[RPBE//r2SCAN+rVV10] low-cristobalite SiO2(101) surface with 4.9 F per 100 Å², etch step (*O)SiF3 + CF4(g) → *OCF3 + SiF4(g) (CF4 breaking the last Si-O back bond; once the site has reacted with 2 HF), cell area 1.63 nm² (remark: not checked against measurements): energy change on adsorption of the intact reactant (negative if bound) = 0.32 eV, E_rxn (non-interacting products minus non-interacting reactants) = -0.12 eV, energy of reaction from infinitely separated reactants to surface-bound products prior to desorption = 0.11 eV, desorption energy of the gas-phase product = -0.23 eV
[r2SCAN+rVV10] Zr in place of Hf at the 180° domain wall on (010) in polar orthorhombic (Pca21) HfO2, with the tetragonal pattern reversed and the polar layers in register, which is locally Pbca, at -2% biaxial strain across the polar axis, charge 0, defect at (0, 0, 0) of the non-polar parent's cell, one defect per 52 Å² of wall: shortest bond length of Zr at its most favorable position at the domain wall = 2.02 Å, QB(Zr), lowest-energy site at the wall = 2.69 e, shortest Zr bond length in the preferred domain = 2.01 Å, net atomic charge of Zr from Bader analysis, preferred domain = 2.69 e
[r2SCAN+rVV10] bare (111) face of copper, inhibitor layer of FC6H4NH2 (bound by FC6H4NH2 → C6H5NF* + ½ H2), surface cell area 1.48 nm² (remark: this method missed its lab check on layers' densities and losses; the full layer is unfavourable at 200 °C and 100 Pa): coverage at saturation, defined by site exhaustion or by further molecules gaining over 0.5 eV less than the first = 5.4 molecules per nm²
[CCSD(T)//ωB97X-D3(BJ)] LaBr2 → LaBr + Br (gas phase) (remark: not checked against measurements; a ground state's spin is unsure): D_0 = 4.48 eV
[RPBE on rescaled r2SCAN cells] a-Ta2N, NM calculation (remark: not checked against measurements; a learned potential made the glass): mass-to-volume ratio = 14.44 g/cc
[r2SCAN + Boltzmann transport with a constant mean free path] CaNiGeH (P4/nmm), r2SCAN structure (remark: this method missed its lab check; so anisotropic that a polycrystal's value can lie far from the mean): low-field Hall coefficient R0 for H ∥ a at T = 295 K = 5.34 ×10⁻¹⁰ m³/C, low-field ordinary Hall coefficient RH at 295 K for B ∥ c = -0.806 ×10⁻¹⁰ m³/C, direction-averaged ordinary low-field Hall coefficient RH at 295 K (negative for electrons) = 3.29 ×10⁻¹⁰ m³/C
[r2SCAN+rVV10] structurally rearranged OH-functionalized amorphous Al2O3 that has adsorbed 7.2 HF molecules per square nanometer, 1.11 nm² supercell (remark: a rebuilt layer, which a real surface needn't reach; from a provisional projection; one patch of a glass that a learned potential made): mean ICOHP per H–O bond, added H with 1 O neighbours = -9.35 eV, ICOBI_avg (H–O) for added H with 1 H–O bonds = 0.74
[PBEsol on HSE06 geometries] indium gallium zinc oxide (P2/m), silicon–lithium complex (Si_Ga–Li_Zn), Ga and Zn ordered in rows, charge +1, spin 1/2, about C1 symmetry, nucleus: Zn with 4 O at 1.97 to 2.03 Å, 2.03 Å from the atom with the most spin (remark: the isotropic part lacks core polarization): a_iso(⁶⁷Zn) = -13.9 MHz, axial hyperfine parameter b(⁶⁷Zn) (where A∥ = a + 2b) = -1.66 MHz
[ωB97M-V//ωB97X-D3(BJ)] gaseous YI2(OH), name: hydroxodiiodoyttrium (remark: not checked against measurements; probably a little low, as the bonds to iodine come out too short): vertical first electron affinity = 1.05 eV, negative-ion vertical detachment energy = 1.33 eV
[r2SCAN+rVV10//rev-vdW-DF2] Ir(CH2CHCH) on the Si-terminated IrSi(011) surface (axes b < a < c) (remark: the same calculation in rev-vdW-DF2 missed its lab check): ΔEf (vs. Ir(s), CH4(g), H2(g)) = 3.39 eV
[rev-vdW-DF2] SiF2 adsorbed on the Co/Si-terminated CoSi2(110) surface: nearest-neighbour Si_ads–Co_surf distance = 2.18 Å, shortest Si(adsorbate)–Si(surface) bond length = 2.44 Å, longest F–Si bond in the adsorbed species = 1.61 Å
[r2SCAN+rVV10 on rescaled rev-vdW-DF2 geometries] Pt_Mo defect 4.4 Å below the Mo(110) surface (remark: the same calculation in rev-vdW-DF2 missed its lab check on pure metals): formation energy of substitutional Pt on the Mo site (referenced to the elemental solids) = 0.34 eV
[rev-vdW-DF2] sublimation Cu4(hmds)4(s) → Cu4(hmds)4(g), crystalline molecular solid, P2/c symmetry, primitive-cell Z = 2 (remark: this method missed its lab check on differences between like compounds; this functional's sublimation energies depend on the pseudopotentials): sublimation energy excluding zero-point and thermal contributions = 185.1 kJ mol⁻¹, sublimation enthalpy at 298 K from the static energy with a −2RT correction = 180.2 kJ mol⁻¹, negative of the intermolecular contribution to the lattice energy (−U_inter) = 191.4 kJ mol⁻¹, conformational energy change from the in-crystal to the relaxed gas-phase geometry = -6.3 kJ mol⁻¹
[DFT-r2SCAN] monoclinic hafnium(IV) oxide, hafnium-site molybdenum (Mo_Hf), M_tot = 0 μ_B at q = +2, M_tot = 1 μ_B at q = +1 (remark: the host also self-traps holes; such barriers missed their lab check, and real ones can be far lower): classical thermal barrier for hole capture from the 1D configuration-coordinate model, starting charge state +1 = 0.14 eV, Marcus barrier for hole capture in charge state +1 = 0.11 eV
[HSE06 (relaxed in HSE06)] O interstitial in an amorphous In-Ga mixed oxide (In:Ga = 1:1 by moles of metal), at a site where it rests at charge 0 as a peroxide ion, with O bonded to Ga at 1.89 Å, In at 2.21 Å, and O bonded to In at 2.15 Å, Ga at 2.27 Å, In at 2.37 Å, Fermi level at the conduction band minimum, against ½O2 (remark: a learned potential made the glass; not checked against measurements, and a related check on crystals missed; one site in one model): formation energy in charge state 0 = 1.41 eV, formation energy in charge state -1 = 0.57 eV, formation energy in charge state -2 = -0.55 eV
[DFT-PBEsol] C interstitial at the asymmetric 86° (8 -9 1 5)/(4 -3 -1 -15) grain boundary in hcp Ru, number 1 of 84 candidate sites, most stable first, ranked by a machine-learned force field, solute areal density 0.97 nm⁻² (remark: not checked against measurements): impurity segregation energy from the most stable site in the ruthenium bulk (negative if the impurity is bound) = -1.70 eV